First-principles data

| Formula | Symmetry | Method | Remark | Calculated bandgap [eV] |
|---|---|---|---|---|
| BaPr2Ti3O10 | Cmcm | DFT (r2SCAN) | 4f levels left out | 2.4 |
| barium manganese niobate | P-3m1 | r2SCAN+U | - | 2.0 |